Calculated properties

GGA-PBEsol predicts that Hf3ZnAl2 (space group P4/mmm, #123) has a DOS near E_F (about ±0.2 eV) of 0.804 states/eV per atom, an arithmetic mean of the Voigt and Reuss shear moduli of 51.30 GPa, a Young's modulus E in the Hill approximation of 134.4 GPa, an elastic stiffness coefficient c11 of 165.7 GPa, an elastic stiffness coefficient c12 of 96.38 GPa and an elastic stiffness coefficient c13 of 96.51 GPa.

SG4 predicts that Hf3TaN (space group Pm-3m, #221) has a DOS near E_F (about ±0.2 eV) of 0.561 states/eV per atom.